We ran r2SCAN meta-GGA on a Ga atom (bonded to 5 O; 3.26 Å from the defect) at interstitial H (charge -1; as a hydroxyl; nearest metals In at 2.5 Å, In at 2.7 Å, Zn at 2.8 Å, Zn at 2.8 Å and In at 2.9 Å) in a-InGaZnO (In:Ga:Zn = 2:1:1) (remark: such values missed their lab check; a learned potential made the glass; the structure isn't a minimum in HSE06; metals trap two of the electrons, and in HSE06 such forms are almost never as stable as charge +1; includes a lasting rearrangement of the glass) and found that its ⁷¹Ga QCC (C_Q) is 15.0 MHz and its asymmetry ηQ of the quadrupole coupling tensor is 0.36.